DFT results

Compound	Space group	Case	Method	Remark	Initial-state Si 2p core-level shift (CLS, binding-energy scale) from pristine bulk for one atom in the shell 3.9 Å from the defect center, higher in value of the shell's 2 site classes [eV]	Initial-state Si 2p core-level shift ΔEB with respect to the perfect crystal for the atom at 4.2 Å from the defect centre [eV]	Initial-state N 1s core-level shift ΔEB with respect to the perfect crystal for the atom at 4.4 Å from the defect centre [eV]
β-Si3N4	P63/m	Ge on Si's site next to Ti on Si's site, charge 0	r2SCAN meta-GGA	such values missed their lab check	-0.06	-0.03	0.30